Li<sub>4</sub>Mn<sub>2</sub>Ti<sub>3</sub>V<sub>3</sub>O<sub>16</sub> (P1, No. 1)
functional: derived from Berry phases for the Born charges (r²SCAN+U)
largest principal component of the Born dynamical charge on titanium: 7.56 e